At the HSE12s level, a Ti-for-Sb substitution (Ti_{Sb}) (site 2 of 3) in hexagonal Sb2Te (space group P-3m1) (1 of 24 replaced) shows a total spin moment per cell of 1.03 Bohr magnetons and a max. atomic spin moment ms of 0.962 Bohr magnetons.

According to r2SCAN+rVV10, a neutral Cl vacancy (site 1 of 2) in KLaIn2Cl6 (space group R3) (30-atom cell) has a total spin moment per cell of 1 Bohr magnetons and a max. atomic spin moment ms of 0.169 Bohr magnetons.

According to mTASK, a Ge-for-O substitution (Ge_{O}) (4-fold site) in BaZrO3 (space group I4/mcm) (1 of 24 replaced) has a total spin moment per cell of 2.001 Bohr magnetons and a max. atomic spin moment ms of 0.756 Bohr magnetons.

At the r2SCAN+rVV10 level, the neutral N self-interstitial (N_{i}) in Ca2VN3 (space group Cmc21) (36-atom supercell) shows a total spin moment per cell of 1 Bohr magnetons and a max. atomic spin moment ms of 0.258 Bohr magnetons.

At the hybrid DFT (HSE06) level, a Ga-for-Cu substitution (Ga_{Cu}) (site 1 of 2) in CuPtF6 (space group P-1) (1 of 6 replaced) shows a total spin moment per cell of 4 Bohr magnetons and a max. atomic spin moment ms of 0.833 Bohr magnetons.

According to DFT (r2SCAN), a neutral Sr vacancy in BaSr2S3 (space group P-3m1) (24-atom cell) has a total spin moment per cell of 2 Bohr magnetons and a max. atomic spin moment ms of 0.270 Bohr magnetons.

According to DFT (r2SCAN), a Pb-for-Al substitution (Pb_{Al}) in a sheet of AlCl3 (1 of 8 replaced) has a total spin moment per cell of 1 Bohr magnetons and a max. atomic spin moment ms of 0.212 Bohr magnetons.

According to DFT (r2SCAN), an O-for-F substitution (O_{F}) in MgVF6 (space group R-3) (1 of 24 replaced) has a total spin moment per cell of 3 Bohr magnetons and a max. atomic spin moment ms of 0.840 Bohr magnetons.

At the r2SCAN+D3(BJ) level, a neutral N vacancy (next to 3 In, 2 Sc and 1 Y) in YScIn2N4 (space group P2/m) (32-atom cell) (remark: doubtful) shows a total spin moment per cell of 0.334 Bohr magnetons and a max. atomic spin moment ms of 0.034 Bohr magnetons.

At the DD-RSH-CAM level, a neutral missing Sb atom (V_{Sb}) in K2Pb2AsSb (space group P3m1) (24-atom supercell) (remark: doubtful) shows a total spin moment per cell of 0.500 Bohr magnetons and a max. atomic spin moment ms of 0.038 Bohr magnetons.

According to hybrid DFT (HSE06), a neutral missing Zr atom (Va_{Zr}) (site 2 of 3) in HfZr3VN5 (space group I4mm) (50-atom supercell) (remark: not the ground state) has a total spin moment per cell of 12.88 Bohr magnetons and a max. atomic spin moment ms of 2.136 Bohr magnetons.

At the r2SCAN+rVV10 level, neutral antisite Se on the Bi sublattice (Se_{Bi}) (site 1 of 2) in Pb7Bi4Se13 (space group P-1) (48-atom supercell) (remark: doubtful) shows a total spin moment per cell of 0.111 Bohr magnetons and a max. atomic spin moment ms of 0.027 Bohr magnetons.

At the WC level, a neutral missing Cd atom (V_{Cd}) (site 2 of 4) in Cd7ZnS8 (space group Imm2) (32-atom supercell) (remark: doubtful: the moment doesn't fit the electron count, so bands are partly filled on this k-mesh) shows a total spin moment per cell of 1.125 Bohr magnetons and a max. atomic spin moment ms of 0.148 Bohr magnetons.

According to HSE12s, a S-for-F substitution (S_{F}) (7-fold site) in SrAg6F8 (space group R-3) (1 of 16 replaced) has a total spin moment per cell of 1 Bohr magnetons.

At the DFT (r2SCAN) level, a Cr-for-Cu substitution (Cr_{Cu}) (site 1 of 2) in monoclinic Cu2SiS3 (x_Cr = 8.33%) shows a total spin moment per cell of 5 Bohr magnetons and a max. atomic spin moment ms of 3.831 Bohr magnetons.

According to DFT (PBEsol), a Br-for-S substitution (Br_{S}) (site 1 of 3) in AgCu2PS4 (space group Pmn21) (1 of 16 replaced) has a total spin moment per cell of 0.998 Bohr magnetons and a max. atomic spin moment ms of 0.159 Bohr magnetons.